When the (100) facet of BaWFeP2 in I-4m2 (slab thickness = 5.8 Å) is calculated with vdW-DF2, the work function Φ is 3.89 eV.